Within LAK on r2SCAN geometries, an O atom (bonded to 1 Ga and 2 Zn at 1.82 to 1.89 Å) in amorphous mixed oxide of indium, gallium and zinc in the atomic proportions 2:1:1 (quenched sample no. 2, free of defects) (remark: such values missed their lab check; a learned potential made the glass) is found to have a ¹⁷O C_Q of 4.95 MHz.

Within HSE06 on r2SCAN geometries, an O atom (bonded to 1 Ga and 2 Zn; 3.34 Å from the defect) at interstitial H (charge +1; as a hydroxyl; nearest metals Zn at 2.4 Å, Zn at 2.4 Å, In at 2.6 Å, Zn at 2.7 Å and In at 2.9 Å) in amorphous InGaZnO4 (cooled at 3 K/ps) (remark: such values missed their lab check; a learned potential made the glass) is found to have a ¹⁷O C_Q of 5.29 MHz.

An O atom (bonded to 2 In and 1 Ga; 3.33 Å from the defect) at an O vacancy holding one H (charge +1; as H on metal; the missing O was bonded to 1 In and 2 Ga; nearest metals Ga at 1.7 Å, In at 2.0 Å, Ga at 2.8 Å, Ga at 2.9 Å and Ga at 3.3 Å) in amorphous mixed oxide of indium, gallium and zinc in the atomic proportions 2:3:1 was studied in r2SCAN meta-GGA (remark: such values missed their lab check; a learned potential made the glass), where its ¹⁷O C_Q equals 5.58 MHz and its asymmetry parameter of the nuclear quadrupole interaction equals 0.44.

An O atom (bonded to 2 In and 2 Zn at 1.94 to 2.32 Å) in amorphous mixed oxide of indium, gallium and zinc in the atomic proportions 3:1:2 (quenched sample no. 7, free of defects) was studied in LAK on r2SCAN geometries (remark: such values missed their lab check; a learned potential made the glass), where its ¹⁷O C_Q equals 2.55 MHz.

Within LAK on r2SCAN geometries, an O atom (bonded to 1 Ga and 2 Zn; 3.50 Å from the defect) at interstitial H (charge -1; as a hydroxyl; nearest metals Zn at 2.4 Å, Zn at 2.5 Å, Ga at 2.8 Å, Ga at 2.9 Å and Zn at 2.9 Å) in amorphous mixed oxide of indium, gallium and zinc in the atomic proportions 1:3:6 (remark: such values missed their lab check; a learned potential made the glass; it may ionize in a larger cell; metals trap two of the electrons, and in HSE06 such forms are almost never as stable as charge +1) is found to have a ¹⁷O C_Q of 4.67 MHz.

An O atom (bonded to 4 In at 2.11 to 2.26 Å) in amorphous mixed oxide of indium, gallium and zinc in the atomic proportions 10:1:1 (quenched sample no. 4, free of defects) was studied in r2SCAN meta-GGA (remark: such values missed their lab check; a learned potential made the glass), where its ¹⁷O C_Q equals 1.00 MHz and its asymmetry parameter of the nuclear quadrupole interaction equals 0.12.

An O atom (bonded to 2 Ga and 1 Zn; 3.17 Å from the defect) at an O vacancy holding one H (charge +1; as H on metal; the missing O was bonded to 3 Ga; nearest metals Ga at 1.9 Å, Ga at 2.4 Å, Ga at 2.6 Å, Ga at 3.0 Å and Zn at 3.3 Å) in amorphous gallium-zinc oxide (2:1 Ga:Zn) was studied in r2SCAN meta-GGA (remark: such values missed their lab check; a learned potential made the glass; includes a lasting rearrangement of the glass), where its ¹⁷O C_Q equals 4.27 MHz and its asymmetry parameter of the nuclear quadrupole interaction equals 0.68.

An O atom (bonded to 1 Ga and 2 Zn; to 1 Ga and 3 Zn without the defect; 1.61 Å from the defect) at interstitial H (charge +1; as a hydroxyl; nearest metals Zn at 2.2 Å, Zn at 2.4 Å, Zn at 2.5 Å, Ga at 2.5 Å and In at 2.7 Å) in amorphous mixed oxide of indium, gallium and zinc in the atomic proportions 1:1:2 was studied in r2SCAN meta-GGA (remark: such values missed their lab check; a learned potential made the glass), where its ¹⁷O C_Q equals 4.14 MHz and its asymmetry parameter of the nuclear quadrupole interaction equals 0.60.

Within HSE06 on r2SCAN geometries, an O atom (bonded to 2 Ga and 1 Zn; 2.68 Å from the defect) at an O vacancy (charge 0; the missing O was bonded to 1 In and 2 Ga; nearest metals Ga at 1.4 Å, In at 1.7 Å, Ga at 2.9 Å, Zn at 3.3 Å and Ga at 3.4 Å) in amorphous mixed oxide of indium, gallium and zinc in the atomic proportions 1:2:1 (remark: such values missed their lab check; a learned potential made the glass) is found to have a ¹⁷O C_Q of 4.66 MHz.

An O atom (bonded to 2 In, 1 Ga and 1 Zn; 2.79 Å from the defect) at interstitial H (charge +1; as a hydroxyl; nearest metals Ga at 2.3 Å, Zn at 2.4 Å, Ga at 2.8 Å, In at 3.1 Å and Zn at 3.2 Å) in amorphous mixed oxide of indium, gallium and zinc in the atomic proportions 4:2:3 was studied in r2SCAN meta-GGA (remark: such values missed their lab check; a learned potential made the glass; the sign means little, as η is near 1), where its ¹⁷O C_Q equals -3.18 MHz and its asymmetry parameter of the nuclear quadrupole interaction equals 0.99.

Within HSE06 on r2SCAN geometries, an O atom (bonded to 3 In; 3.05 Å from the defect) at interstitial H (charge +1; as a hydroxyl; nearest metals In at 2.7 Å, In at 2.8 Å, In at 3.1 Å, In at 3.2 Å and In at 3.2 Å) in amorphous-phase In2O3 (remark: such values missed their lab check; a learned potential made the glass; includes a lasting rearrangement of the glass) is found to have a ¹⁷O C_Q of 4.74 MHz.

An O atom (bonded to 2 In and 2 Ga; 2.97 Å from the defect) at an O vacancy holding two H (charge 0; as two H on metals; the missing O was bonded to 1 In and 2 Ga; nearest metals Ga at 1.8 Å, In at 2.2 Å, Ga at 2.5 Å, Ga at 2.9 Å and Ga at 3.5 Å) in amorphous indium-gallium oxide (3:1 In:Ga) was studied in r2SCAN meta-GGA (remark: such values missed their lab check; a learned potential made the glass), where its ¹⁷O C_Q equals 4.51 MHz and its asymmetry parameter of the nuclear quadrupole interaction equals 0.57.

Within LAK on r2SCAN geometries, an O atom (bonded to 2 In and 2 Ga; 3.66 Å from the defect) at an O vacancy (charge +2; the missing O was bonded to 1 In and 2 Ga; nearest metals Ga at 2.1 Å, In at 2.1 Å, Ga at 2.2 Å, Ga at 2.6 Å and Ga at 3.4 Å) in amorphous indium-gallium oxide (1:2 In:Ga) (remark: such values missed their lab check; a learned potential made the glass; includes a lasting rearrangement of the glass) is found to have a ¹⁷O C_Q of -1.26 MHz.

An O atom (bonded to 4 In; to 3 In without the defect; 2.59 Å from the defect) at interstitial H (charge -1; as H on metal; nearest metals In at 1.8 Å, In at 2.0 Å, Ga at 2.8 Å, In at 3.1 Å and Zn at 3.2 Å) in amorphous mixed oxide of indium, gallium and zinc in the atomic proportions 2:2:1 was studied in LAK on r2SCAN geometries (remark: such values missed their lab check; a learned potential made the glass; usually not the lowest form at this charge), where its ¹⁷O C_Q equals 2.10 MHz.

An O atom (bonded to 1 In and 2 Zn; to 2 In and 2 Zn without the defect; 2.87 Å from the defect) at interstitial H (charge -1; as H on metal; nearest metals Zn at 1.7 Å, Ga at 1.7 Å, Zn at 2.8 Å, Zn at 2.9 Å and Ga at 3.1 Å) in amorphous In-Ga-Zn oxide (In:Ga:Zn = 5:1:3) was studied in LAK on r2SCAN geometries (remark: such values missed their lab check; a learned potential made the glass; usually not the lowest form at this charge; includes a lasting rearrangement of the glass), where its ¹⁷O C_Q equals 3.89 MHz.

An O atom (bonded to 3 Ga at 1.86 to 1.94 Å) (the 3rd highest in coupling of 3 such) in amorphous-phase Ga2O3 (quenched sample no. 2, free of defects) was studied in HSE06 on r2SCAN geometries (remark: such values missed their lab check; a learned potential made the glass), where its ¹⁷O C_Q equals 5.88 MHz.

An O atom (bonded to 3 In and 1 Zn; 3.87 Å from the defect) at interstitial H (charge -1; as H on metal; nearest metals In at 1.8 Å, In at 2.0 Å, In at 2.4 Å, In at 3.2 Å and In at 3.6 Å) in amorphous mixed oxide of indium, gallium and zinc in the atomic proportions 4:1:1 was studied in LAK on r2SCAN geometries (remark: such values missed their lab check; a learned potential made the glass; the structure isn't a minimum in HSE06; usually not the lowest form at this charge; includes a lasting rearrangement of the glass), where its ¹⁷O C_Q equals 2.18 MHz.

Within LAK on r2SCAN geometries, an O atom (bonded to 3 In and 1 Zn; 3.51 Å from the defect) at interstitial H (charge +1; as a hydroxyl; nearest metals Zn at 2.6 Å, In at 2.7 Å, Zn at 2.8 Å, In at 2.9 Å and In at 3.2 Å) in amorphous In-Zn oxide (In:Zn = 5:1) (remark: such values missed their lab check; a learned potential made the glass) is found to have a ¹⁷O C_Q of -1.76 MHz.

Within HSE06 on r2SCAN geometries, an O atom (bonded to 2 In and 2 Zn; 3.12 Å from the defect) at an O vacancy (charge +2; the missing O was bonded to 1 In and 3 Zn; nearest metals Zn at 1.8 Å, Zn at 2.4 Å, Zn at 2.5 Å, Zn at 2.9 Å and In at 3.2 Å) in amorphous In-Ga-Zn oxide (In:Ga:Zn = 5:1:6) (remark: such values missed their lab check; a learned potential made the glass) is found to have a ¹⁷O C_Q of -2.16 MHz.

Within r2SCAN meta-GGA, an O atom (bonded to 2 In, 1 Ga and 1 Zn; 2.87 Å from the defect) at interstitial H (charge +1; as a hydroxyl; nearest metals Ga at 2.3 Å, Zn at 2.5 Å, In at 2.5 Å, Ga at 2.6 Å and Zn at 2.9 Å) in amorphous mixed oxide of indium, gallium and zinc in the atomic proportions 2:1:2 (remark: such values missed their lab check; a learned potential made the glass) is found to have a ¹⁷O C_Q of 2.68 MHz and an asymmetry parameter of the nuclear quadrupole interaction of 0.61.

Within LAK on r2SCAN geometries, an O atom (bonded to 3 In and 1 Ga; to 2 In and 1 Ga without the defect; 2.48 Å from the defect) at interstitial H (charge -1; as H on metal; nearest metals Ga at 1.6 Å, In at 2.5 Å, Ga at 3.0 Å, Ga at 3.2 Å and Ga at 3.5 Å) in amorphous indium-gallium oxide (1:5 In:Ga) (remark: such values missed their lab check; a learned potential made the glass; usually not the lowest form at this charge) is found to have a ¹⁷O C_Q of 1.40 MHz.

An O atom (neighbours In at 2.15 Å (which has 5 O), In at 2.25 Å (6 O), In at 2.30 Å (5 O), In at 2.44 Å (6 O); 2.31 Å from the defect) at interstitial H (charge -1; as H on metal; nearest metals In at 1.7 Å, In at 1.9 Å, In at 2.7 Å, In at 2.8 Å and In at 3.4 Å) in amorphous indium-zinc oxide (1:1 In:Zn) was studied in r2SCAN meta-GGA (remark: such values missed their lab check; a learned potential made the glass; usually not the lowest form at this charge), where its ¹⁷O C_Q equals 2.53 MHz and its asymmetry parameter of the nuclear quadrupole interaction equals 0.35.

Within r2SCAN meta-GGA, an O atom (bonded to 1 In and 3 Zn; 3.56 Å from the defect) at interstitial H (charge +1; as a hydroxyl; nearest metals Zn at 2.4 Å, Zn at 2.6 Å, Zn at 2.6 Å, In at 2.7 Å and In at 2.8 Å) in amorphous indium-zinc oxide (1:2 In:Zn) (remark: such values missed their lab check; a learned potential made the glass) is found to have a ¹⁷O C_Q of 2.07 MHz and an asymmetry parameter of the nuclear quadrupole interaction of 0.56.

Within r2SCAN with semicore states, an O atom (bonded to 4 In at 2.11 to 2.47 Å) in amorphous indium-gallium oxide (1:1 In:Ga) (quenched sample no. 1, free of defects) (remark: such values missed their lab check; a learned potential made the glass) is found to have a ¹⁷O C_Q of -1.32 MHz.

Within HSE06 on r2SCAN geometries, an O atom (neighbours Ga at 1.91 Å (which has 4 O), Ga at 1.95 Å (4 O), Zn at 2.01 Å (4 O), In at 2.29 Å (5 O); 2.62 Å from the defect) at an O vacancy (charge 0; the missing O was bonded to 2 In, 1 Ga and 1 Zn; nearest metals In at 1.4 Å, Ga at 1.6 Å, In at 2.5 Å, Zn at 2.6 Å and Ga at 3.7 Å) in amorphous mixed oxide of indium, gallium and zinc in the atomic proportions 1:3:2 (remark: such values missed their lab check; a learned potential made the glass) is found to have a ¹⁷O C_Q of -1.67 MHz and an asymmetry parameter of the nuclear quadrupole interaction of 0.81.

Within LAK on r2SCAN geometries, an O atom (bonded to 2 In, 1 Ga and 1 Zn; 3.99 Å from the defect) at an O vacancy holding one H (charge +1; as H on metal; the missing O was bonded to 1 In and 3 Zn; nearest metals Zn at 2.0 Å, Zn at 2.1 Å, Zn at 2.4 Å, In at 2.5 Å and In at 3.0 Å) in amorphous mixed oxide of indium, gallium and zinc in the atomic proportions 3:1:1 (remark: such values missed their lab check; a learned potential made the glass) is found to have a ¹⁷O C_Q of 2.09 MHz.

Within r2SCAN meta-GGA, an O atom (bonded to 4 Zn; 2.57 Å from the defect) at interstitial H (charge -1; as a hydroxyl; nearest metals Zn at 2.3 Å, Zn at 2.5 Å, Zn at 2.6 Å, In at 2.7 Å and Zn at 3.0 Å) in amorphous indium-zinc oxide (1:3 In:Zn) (remark: such values missed their lab check; a learned potential made the glass; it may ionize in a larger cell; metals trap two of the electrons, and in HSE06 such forms are almost never as stable as charge +1) is found to have a ¹⁷O C_Q of -2.98 MHz and an asymmetry parameter of the nuclear quadrupole interaction of 0.40.

Within r2SCAN meta-GGA, an O atom (bonded to 4 Zn; 2.62 Å from the defect) at an O vacancy (charge +2; the missing O was bonded to 4 Zn; nearest metals Zn at 1.7 Å, Zn at 2.1 Å, Zn at 2.9 Å, Zn at 2.9 Å and Zn at 3.0 Å) in amorphous indium-zinc oxide (1:5 In:Zn) (remark: such values missed their lab check; a learned potential made the glass) is found to have a ¹⁷O C_Q of -1.77 MHz and an asymmetry parameter of the nuclear quadrupole interaction of 0.72.